Simulation summary

crystal; space group; system; theory; remark; result
ZnNi8Co2(100) surface; C2/m; slab thickness = 6.1 Å; PBEsol+SOC; -; "average DOS within approximately ±0.2 eV of the Fermi level 1.404 states/eV per atom; maximum atom-resolved spin moment 1.971 μ_B; maximum on-site orbital magnetic moment (absolute value) 0.144 μ_B"
Sc6Mg2CO; Fm-3m; cadmium-on-magnesium substitution, 1 in every 6 substituted; r²SCAN; -; "a 9.078 angstrom; avg. dopant–NN distance (12 neighbors) 3.189 angstrom; volumetric strain based on volume per atom -0.658 %"
Mg3Ag3Sn; P63/m; neutral Sn vacancy, 28-atom cell, from the pure elements; GGA-PBEsol; -; ΔEf 1.23 eV
ZnLi2Si(0001) surface; P6_3/mmc; slab thickness = 12.2 Å; DFT-LDA; doubtful; work function Φ 2.15 eV
LaCuO3; Ama2; -; HSE; -; calculated Eg (direct) 2.708 eV
MoNb7; P4/mmm; neutral vacancy on the niobium sublattice (site 3 of 4), 32-atom supercell; HISS; -; average DOS within approximately ±0.4 eV of the Fermi level 0.987 states/eV per atom
BaSrAg2Zn2; P-3m1; (11-20) surface, 9.2 Å film; optB88-vdW; doubtful: it includes the strain energy of another functional's geometry; surface energy per unit area 0.95 J/m^2
Al3GaPAs3; P3m1; neutral copper interstitial defect, 32-atom host supercell, chemical potentials taken from the elemental phases; DFT-LDA; doubtful: it includes the strain energy of another functional's geometry; ΔEf 1.63 eV